First-principles data

* Al3Sc in Pm-3m, randomly placed interstitial H atoms, 2.9 per 100 lattice sites, begun on the site that a DFT search chose: PBEsol (remark: the interstitials may not be on their most stable site) change in energy per interstitial if begun instead on the site that a learned potential chose 0.05 eV
* the reaction Ir(CH2CHCH2)3* → Ir(CH2CHCH2)2(CH2CCH2)* + H* on Ir(111) precovered with 1.9 CH2CHCH2 per nm², 1.61 nm² cell: r2SCAN+rVV10//rev-vdW-DF2 (remark: the same calculation in rev-vdW-DF2 missed its lab check on clean surfaces' barriers) activation energy from the adsorbed reactant 0.31 eV
* Ge(110), with one F on each top Ge atom, etch step (*Ge)(*GeF)GeF2 + H2O(g) → (*Ge)GeF2(OH) + *GeHF (H2O breaking the Ge-Ge chain bond; once the site has reacted with 1 F2), 1.36 nm² cell: r2SCAN+rVV10 (remark: its k-points omit Γ, so the gap may be too wide) slab valence band maximum (VBM) including surface states, relative to vacuum, before reaction -7.65 eV, lowest unoccupied level of the slab relative to the vacuum level before reaction -5.65 eV
* reaction Mo((CH3)3CN)2(N(CH3)2)2* → Mo((CH3)3CN)2(N(CH3)2)* + N(CH3)2* on Si-terminated tetragonal MoSi2(112) precovered with 3.6 I per nm², surface cell area 1.65 nm²: RPBE//rev-vdW-DF2 (remark: any barrier to entering the layer is left out; no saddle was found on the path) maximum energy along the proposed reaction path, relative to the gas-phase reactant 2.38 eV
* amorphous In-Ga-Zn oxide (In:Ga:Zn = 1:2:1), O atom (of a hydroxyl; neighbours Ga at 1.87 Å (which has 4 O), Zn at 2.10 Å (5 O); H at 0.985 Å; 0.98 Å from the defect) at interstitial H (charge +1; as a hydroxyl; nearest metals Ga at 2.4 Å, Ga at 2.8 Å, Ga at 2.8 Å, Zn at 2.8 Å and Ga at 2.9 Å), 1 eV broadening, energy scale calibrated to ZnO's measured peak: r2SCAN with a full core hole (remark: not checked against measurements; a learned potential made the glass; includes a lasting rearrangement of the glass) absorption cross-section at the only O K-edge peak 1.16 Mb
* MgZn3Se4 in P-43m, interstitial Fe, an ordered alloy: r²SCAN Bader charge of the Fe atom in charge state +3 1.05 e, Bader charge of the Fe atom in charge state +2 0.87 e, Bader charge of the Fe atom in charge state +1 0.64 e, Bader charge of the Fe atom in charge state 0 0.35 e
* clean Rh(111), ordered monolayer of the phosphonic acid C18H39O3P (R-PO(OH)2 → RPO3H* + ½ H2, R = octadecyl), 3.22 molecules/nm², 1 per cell: rev-vdW-DF2 (remark: this kind of calculation missed its lab check) molecular layer thickness, taken as the vertical distance from the uncoated surface's top atom to the layer's top atom, H not counted 16.7 Å
* Al(dmap)(CH3) adsorbed on Al-terminated θ-CuAl2(001) precovered with 3.3 dmap per nm², 1.83 nm² cell, dmap: 1-dimethylamino-2-propoxide: optB88-vdW//rev-vdW-DF2 (remark: the same calculation in rev-vdW-DF2 missed its lab check on clean surfaces; the clean surface's cell may differ in width; it binds differently on the clean surface) ΔΔE_ads vs. clean surface (positive = weaker binding) 2.31 eV
* SiO2 on the polar faces of GaN, added F atom (bonded to 1 Ga at 1.76 Å; 0.9 Å into the amorphous SiO2 from the interface at the Ga face (0001) of GaN) at a Ga dangling bond (backed by three N) with added F (charge 0; at the interface at the Ga face (0001) of GaN) in a stack: PBEsol ΔSCF on HSE06 geometries (remark: atoms' shifts narrowly missed their lab check; one small model of the interface) F 1s BE referenced to the GaN VBM (calibrated to a single experimental peak) 682.12 eV
* 4H-SiC in No. 186, (Si_{C}–Mg_{Si}) defect complex, 4H polytype, charge -1, spin 1/2, on the quasi-cubic site of C and the quasi-cubic site of Si, about C3v symmetry, nucleus: C with 4 Si at 1.88 to 1.89 Å, 4.26 Å from the atom with the most spin, mean of 3 alike: HSE06 smallest-magnitude principal value of the ¹³C hyperfine tensor 3.01 MHz, principal ¹³C hyperfine coupling constant of intermediate magnitude 3.39 MHz, ¹³C hyperfine tensor eigenvalue with the largest absolute value 3.54 MHz, core spin-polarisation contribution to the ¹³C Fermi contact term 0.00 MHz
* amorphous Si2N2O, reaction Si-N + CH3OH → Si-OCH3 + H-N of one molecule with one Si-N bond, at one 1.72 Å bond picked as typical, with the attacked Si bonded to 4 N, and the leaving N to 3 Si at angles of 118° and 128° to the bond: r2SCAN+rVV10 (remark: a learned potential made the glass) ZPE(pre-reaction complex) − ZPE(free molecule) − ZPE(empty glass) 0.21 eV
* Ni2Al3 in No. 164, magnesium diffusing by the vacancy mechanism, substitutional on the Al site, paired with V_Al: PBEsol on r2SCAN geometries (remark: not checked against measurements; the host rearranges differently round the pair and the lone vacancy; in the lowest pair an atom of Ni has filled the Al vacancy and left its own site empty) binding energy of the solute–vacancy pair (positive values mean binding) 0.43 eV